At the r²SCAN+U shifted to the HSE06 gap level, K₂Mn₂CrO₆ in C2, #5 shows a long-wavelength refractive index of 2.03, an optical permittivity ε_opt of 4.12, a n(589 nm) of 2.11, a double refraction at long wavelengths of 0.291, a birefringence Δn at 589 nm of 0.352 and an optical absorption edge at 1 μm⁻¹ (direct transitions only) of 3.04 eV.
At the r²SCAN level, YZrZn2 in P4/mmm shows an enthalpy of formation of -0.32 eV atom⁻¹.
According to r²SCAN, Fe₃PdAs₈ in P2/m, #10 has a plasma energy of 2.49 eV, a root mean square (RMS) electron velocity on the Fermi surface of 4.19 ×10⁵ m/s, a product of electrical resistivity ρ and carrier mean free path λ of 34.8 ×10⁻¹⁶ Ω m², a minimum unscreened plasma frequency of 1.25 eV, a maximum Drude plasma frequency of 3.88 eV and a ρ0λ along the best axis of 14.4 ×10⁻¹⁶ Ω m².
At the r²SCAN level, ZrCoRuAl in F-43m shows a B0 of 166 GPa.